Calculated properties

rev-vdW-DF2 with HSE06 band edges predicts that a Br atom occupying a Te lattice site (BrTe) in BiSbTe3 (P2/m) (ordered alloy, 1e Wyckoff site, Sb2Bi4 coordination, average bond length 3.23 Å, chemical potentials of the pure elements) (remark: an unsure finite-size correction; not checked against measurements) has a formation energy with Fermi level in mid gap of -0.49 eV and a most stable charge with Fermi level in mid gap of 1 e.

rev-vdW-DF2 with HSE06 band edges gives an Er atom occupying a Ba lattice site (ErBa) in tetragonal BaTiO3 (P4mm) (each chemical potential set to the energy per atom of the pure element) (remark: the perfect host is probably unstable at 0 K; the guest's 4f shell is frozen; not checked against measurements) a formation energy with Fermi level in mid gap of -1.40 eV and a most stable charge with Fermi level in mid gap of 1 e.

r2SCAN with HSE06 band edges predicts that a Hf atom occupying an In lattice site (HfIn) in InAl3As4 (P-43m) (ordered structure, atoms exchanged with the bulk elements) (remark: not checked against measurements) has a formation energy with Fermi level in mid gap of 0.34 eV and a most stable charge with Fermi level in mid gap of 1 e.

HSE predicts that Fe on Dy's site in Dy2O3 (Ia-3) (on the 8a site with 6 O neighbours at a mean 2.28 Å, with the pure elements as reservoirs) (remark: a hybrid suits this metal reservoir poorly; the guest's 4f shell is frozen; not checked against measurements) has a formation energy with Fermi level in mid gap of 5.36 eV, a most stable charge with Fermi level in mid gap of 0.00 e, a formation energy with Fermi level at valence band top (charge +3) of 3.72 eV, a formation energy with Fermi level at valence band top (charge +2) of 3.77 eV, a formation energy with Fermi level at valence band top (charge +1) of 4.42 eV and a formation energy with Fermi level at valence band top (charge 0) of 5.36 eV.